PdPt3In2Te6 (space group P-3m1) | r2SCAN+rVV10 | plasma frequency 3.35 eV | rms Fermi velocity 5.49 ×10⁵ m/s | resistivity times mean free path 26.6 ×10⁻¹⁶ Ω m² | lowest plasma frequency 2.61 eV | highest plasma frequency 3.67 eV | resistivity times mean free path along best axis 22.7 ×10⁻¹⁶ Ω m²
Pt₄Ni₇ (space group P1̄) | DFT (r2SCAN) | plasma frequency 4.73 eV | rms Fermi velocity 3.42 ×10⁵ m/s | resistivity times mean free path 10.1 ×10⁻¹⁶ Ω m² | lowest plasma frequency 4.51 eV | highest plasma frequency 4.87 eV | resistivity times mean free path along best axis 9.66 ×10⁻¹⁶ Ω m²
GaCa₂Sr (space group Pnma) | DFT (r2SCAN) | plasma frequency 1.28 eV | rms Fermi velocity 2.24 ×10⁵ m/s | resistivity times mean free path 75.0 ×10⁻¹⁶ Ω m² | lowest plasma frequency 1.14 eV | highest plasma frequency 1.37 eV | resistivity times mean free path along best axis 69.0 ×10⁻¹⁶ Ω m²
Hf2GaAl6 (space group C2/m) | DFT (r2SCAN) | plasma frequency 4.56 eV | rms Fermi velocity 6.90 ×10⁵ m/s | resistivity times mean free path 17.2 ×10⁻¹⁶ Ω m² | lowest plasma frequency 3.43 eV | highest plasma frequency 5.70 eV | resistivity times mean free path along best axis 11.6 ×10⁻¹⁶ Ω m²
BaSn4 (space group Cmcm) | DFT (r2SCAN) | plasma frequency 4.97 eV | rms Fermi velocity 7.64 ×10⁵ m/s | resistivity times mean free path 16.5 ×10⁻¹⁶ Ω m² | lowest plasma frequency 4.56 eV | highest plasma frequency 5.62 eV | resistivity times mean free path along best axis 13.8 ×10⁻¹⁶ Ω m²
Zn₄Ag₂Ca₃ (space group C2/m) | DFT (r2SCAN) | plasma frequency 4.51 eV | rms Fermi velocity 5.78 ×10⁵ m/s | resistivity times mean free path 15.5 ×10⁻¹⁶ Ω m² | lowest plasma frequency 3.01 eV | highest plasma frequency 5.25 eV | resistivity times mean free path along best axis 11.9 ×10⁻¹⁶ Ω m²
V2NiGa (space group Immm) | DFT (r2SCAN) | plasma frequency 3.78 eV | rms Fermi velocity 3.29 ×10⁵ m/s | resistivity times mean free path 12.6 ×10⁻¹⁶ Ω m² | lowest plasma frequency 2.47 eV | highest plasma frequency 4.69 eV | resistivity times mean free path along best axis 8.17 ×10⁻¹⁶ Ω m²
InGd₃ (space group Pm3̄m) | DFT (r2SCAN) | plasma frequency 3.02 eV | rms Fermi velocity 3.64 ×10⁵ m/s | resistivity times mean free path 21.3 ×10⁻¹⁶ Ω m² | spin polarisation of current 39 %
PtFeSc₂C (space group P4/mmm) | DFT (r2SCAN) | plasma frequency 3.96 eV | rms Fermi velocity 3.77 ×10⁵ m/s | resistivity times mean free path 13.2 ×10⁻¹⁶ Ω m² | lowest plasma frequency 3.43 eV | highest plasma frequency 4.85 eV | resistivity times mean free path along best axis 10.2 ×10⁻¹⁶ Ω m²
Hf5In3 (space group P4/mmm) | DFT (r2SCAN) | plasma frequency 3.84 eV | rms Fermi velocity 3.98 ×10⁵ m/s | resistivity times mean free path 14.4 ×10⁻¹⁶ Ω m² | lowest plasma frequency 2.49 eV | highest plasma frequency 4.36 eV | resistivity times mean free path along best axis 11.1 ×10⁻¹⁶ Ω m²
ZnPt₃Ba₂Si₄ (space group P4̄m2) | DFT (r2SCAN) | plasma frequency 4.47 eV | rms Fermi velocity 5.89 ×10⁵ m/s | resistivity times mean free path 15.1 ×10⁻¹⁶ Ω m² | lowest plasma frequency 3.17 eV | highest plasma frequency 5.00 eV | resistivity times mean free path along best axis 12.3 ×10⁻¹⁶ Ω m²
Ca₂GeN₂ (space group P4₂/mbc) | DFT (r2SCAN) | plasma frequency 0.77 eV | rms Fermi velocity 2.55 ×10⁵ m/s | resistivity times mean free path 239 ×10⁻¹⁶ Ω m² | lowest plasma frequency 0.27 eV | highest plasma frequency 1.28 eV | resistivity times mean free path along best axis 92.0 ×10⁻¹⁶ Ω m²
tin ditelluride (space group P2₁/m) | r2SCAN+rVV10 | plasma frequency 2.19 eV | rms Fermi velocity 5.40 ×10⁵ m/s | resistivity times mean free path 61.9 ×10⁻¹⁶ Ω m² | lowest plasma frequency 0.83 eV | highest plasma frequency 3.00 eV | resistivity times mean free path along best axis 34.6 ×10⁻¹⁶ Ω m²
Ir₄CoCr₃ (space group I4/mmm) | DFT (r2SCAN) | plasma frequency 4.17 eV | rms Fermi velocity 3.49 ×10⁵ m/s | resistivity times mean free path 10.5 ×10⁻¹⁶ Ω m² | lowest plasma frequency 2.56 eV | highest plasma frequency 4.77 eV | resistivity times mean free path along best axis 8.03 ×10⁻¹⁶ Ω m²
Al₂BaSi₂ (space group Pnma) | DFT (r2SCAN) | plasma frequency 0.98 eV | rms Fermi velocity 3.56 ×10⁵ m/s | resistivity times mean free path 192 ×10⁻¹⁶ Ω m² | lowest plasma frequency 0.58 eV | highest plasma frequency 1.32 eV | resistivity times mean free path along best axis 113 ×10⁻¹⁶ Ω m²
Pt3AgB (space group R-3m) | DFT (r2SCAN) | plasma frequency 5.13 eV | rms Fermi velocity 6.06 ×10⁵ m/s | resistivity times mean free path 12.9 ×10⁻¹⁶ Ω m² | lowest plasma frequency 5.01 eV | highest plasma frequency 5.19 eV | resistivity times mean free path along best axis 12.6 ×10⁻¹⁶ Ω m²
Pd₁₄MnCr (space group P4/mmm) | DFT (r2SCAN) | plasma frequency 4.75 eV | rms Fermi velocity 3.23 ×10⁵ m/s | resistivity times mean free path 8.78 ×10⁻¹⁶ Ω m² | lowest plasma frequency 4.35 eV | highest plasma frequency 4.94 eV | resistivity times mean free path along best axis 8.26 ×10⁻¹⁶ Ω m²
Mn₂ZrC₂ (space group P3̄m1) | DFT (r2SCAN) | plasma frequency 4.02 eV | rms Fermi velocity 4.25 ×10⁵ m/s | resistivity times mean free path 13.3 ×10⁻¹⁶ Ω m² | lowest plasma frequency 2.43 eV | highest plasma frequency 4.61 eV | resistivity times mean free path along best axis 10.2 ×10⁻¹⁶ Ω m²
BiSn₃Ag₄Sr₂ (space group P4̄m2) | DFT (r2SCAN) | plasma frequency 4.04 eV | rms Fermi velocity 6.44 ×10⁵ m/s | resistivity times mean free path 20.5 ×10⁻¹⁶ Ω m² | lowest plasma frequency 3.69 eV | highest plasma frequency 4.20 eV | resistivity times mean free path along best axis 18.5 ×10⁻¹⁶ Ω m²
TiZr₃Sb₂ (space group Immm) | DFT (r2SCAN) | plasma frequency 2.18 eV | rms Fermi velocity 3.38 ×10⁵ m/s | resistivity times mean free path 38.7 ×10⁻¹⁶ Ω m² | lowest plasma frequency 2.10 eV | highest plasma frequency 2.27 eV | resistivity times mean free path along best axis 38.2 ×10⁻¹⁶ Ω m²
Fe3Pd2Pt (space group Cmmm) | DFT (r2SCAN) | plasma frequency 6.28 eV | rms Fermi velocity 5.87 ×10⁵ m/s | resistivity times mean free path 9.06 ×10⁻¹⁶ Ω m² | lowest plasma frequency 6.05 eV | highest plasma frequency 6.61 eV | resistivity times mean free path along best axis 8.96 ×10⁻¹⁶ Ω m²
AlPdTe₄ (space group C2/m) | r2SCAN+rVV10 | plasma frequency 3.62 eV | rms Fermi velocity 5.50 ×10⁵ m/s | resistivity times mean free path 22.2 ×10⁻¹⁶ Ω m² | lowest plasma frequency 2.63 eV | highest plasma frequency 4.19 eV | resistivity times mean free path along best axis 17.8 ×10⁻¹⁶ Ω m²
YPt3Si (space group I4mm) | DFT (r2SCAN) | plasma frequency 3.94 eV | rms Fermi velocity 4.88 ×10⁵ m/s | resistivity times mean free path 17.0 ×10⁻¹⁶ Ω m² | lowest plasma frequency 3.91 eV | highest plasma frequency 4.01 eV | resistivity times mean free path along best axis 16.5 ×10⁻¹⁶ Ω m²
La2Pd4SnSb3 (space group P-4m2) | DFT (r2SCAN) | plasma frequency 3.77 eV | rms Fermi velocity 5.16 ×10⁵ m/s | resistivity times mean free path 19.5 ×10⁻¹⁶ Ω m² | lowest plasma frequency 2.75 eV | highest plasma frequency 4.19 eV | resistivity times mean free path along best axis 16.1 ×10⁻¹⁶ Ω m²
Hf5S8 (space group C2/m) | DFT (r2SCAN) | plasma frequency 2.83 eV | rms Fermi velocity 4.59 ×10⁵ m/s | resistivity times mean free path 29.2 ×10⁻¹⁶ Ω m² | lowest plasma frequency 1.34 eV | highest plasma frequency 3.45 eV | resistivity times mean free path along best axis 19.9 ×10⁻¹⁶ Ω m²
SnBi₂AgSe₅ (space group Cmc2₁) | r2SCAN+rVV10 | plasma frequency 1.84 eV | rms Fermi velocity 3.90 ×10⁵ m/s | resistivity times mean free path 58.8 ×10⁻¹⁶ Ω m² | lowest plasma frequency 1.09 eV | highest plasma frequency 2.30 eV | resistivity times mean free path along best axis 34.8 ×10⁻¹⁶ Ω m²
Sc3P2S (space group P-3m1) | DFT (r2SCAN) | plasma frequency 4.11 eV | rms Fermi velocity 7.04 ×10⁵ m/s | resistivity times mean free path 21.1 ×10⁻¹⁶ Ω m² | lowest plasma frequency 3.33 eV | highest plasma frequency 4.45 eV | resistivity times mean free path along best axis 18.1 ×10⁻¹⁶ Ω m²
MoAl6 (space group Cmcm) | DFT (r2SCAN) | plasma frequency 3.31 eV | rms Fermi velocity 4.41 ×10⁵ m/s | resistivity times mean free path 21.7 ×10⁻¹⁶ Ω m² | lowest plasma frequency 3.00 eV | highest plasma frequency 3.70 eV | resistivity times mean free path along best axis 16.6 ×10⁻¹⁶ Ω m²
SnTa₂Ti (space group P4/mmm) | DFT (r2SCAN) | plasma frequency 3.77 eV | rms Fermi velocity 3.68 ×10⁵ m/s | resistivity times mean free path 14.2 ×10⁻¹⁶ Ω m² | lowest plasma frequency 3.60 eV | highest plasma frequency 3.85 eV | resistivity times mean free path along best axis 13.9 ×10⁻¹⁶ Ω m²
IrTl₂Li₂O₆ (space group C2/m) | DFT (r2SCAN) | plasma frequency 1.43 eV | rms Fermi velocity 1.95 ×10⁵ m/s | resistivity times mean free path 59.0 ×10⁻¹⁶ Ω m² | lowest plasma frequency 0.36 eV | highest plasma frequency 1.78 eV | resistivity times mean free path along best axis 36.8 ×10⁻¹⁶ Ω m²
Zn₂Ir₃Si (space group Cmmm) | DFT (r2SCAN) | plasma frequency 5.93 eV | rms Fermi velocity 10.3 ×10⁵ m/s | resistivity times mean free path 14.9 ×10⁻¹⁶ Ω m² | lowest plasma frequency 5.51 eV | highest plasma frequency 6.20 eV | resistivity times mean free path along best axis 13.6 ×10⁻¹⁶ Ω m²
SnYb (space group P4/mmm) | DFT (r2SCAN) | plasma frequency 4.72 eV | rms Fermi velocity 6.06 ×10⁵ m/s | resistivity times mean free path 14.1 ×10⁻¹⁶ Ω m² | lowest plasma frequency 3.10 eV | highest plasma frequency 5.35 eV | resistivity times mean free path along best axis 11.4 ×10⁻¹⁶ Ω m²